| Compound | Space group | System | Functional | Volume [Å³ per atom] |
|---|---|---|---|---|
| Ge2 Mg1 N4 Pb1 | Cm, No. 8 | at 10 gigapascals | PBE+D3 | 13 |